Calculated properties

At the MACE-MPA-0 (machine-learned potential) level, a neutral copper antisite on the platinum site in Pt2NiCu5 [Pbam, no. 55] (supercell size: 32 atoms, reference: pure elements) shows an E_form of 0.44 eV.
According to r2SCAN, a neutral platinum antisite on the nickel site (site 1 of 2) in CoPtNi6 [P-6m2, no. 187] (supercell size: 24 atoms, reference: pure elements) has an E_form of -0.08 eV.